Calculated properties

According to DFT-PBE, a (11-20)-oriented Zn$_{3}$SSe$_{2}$ surface (P3m1) (6.0 Å film) has an ionization energy of 5.81 eV.

According to HSE06@PBE, a slab cut parallel to the (11-20) plane of GaAlPSb (about 8 Å thick (on the ordered crystal's own axes)) has an ionization energy of 5.37 eV.

In experiments on CdTe (phase not stated), the ionisation energy is 5.78 eV (photothreshold). At the DFT-PBEsol level, a (10-10)-oriented cinnabar CdTe surface (P3$_{1}$21) (9.1 Å film) shows an ionization energy of 5.01 eV.

According to r2SCAN+rVV10, the (100) facet of Mg$_{4}$CdS$_{5}$ (magnesium cadmium sulfide) (I-4m2) (8.1 Å film) has an ionization energy of 6.41 eV.

In the lab, SnO2 (P42/mnm) shows an ionisation energy of 8.6 eV. At the DFT-PBE level, a (001)-oriented rutile SnO$_{2}$ surface (6.4 Å film) shows an ionization energy of 6.91 eV.

At the DFT-r2SCAN level, a sheet of Sn2S3Se (Cm) (1 layer) (remark: doubtful) shows an ionization energy of 6.54 eV.

At the DFT (LDA) level, the (0001) facet of Al$_{2}$O$_{3}$ (aluminum oxide) (P3$_{1}$21) (11.0 Å film) shows an ionization energy of 7.32 eV.

According to DFT (LDA), the (010) facet of Li$_{2}$GaAlO$_{4}$ (lithium gallium aluminum oxide) (C2/m) (7.2 Å film) has an ionization energy of 6.14 eV.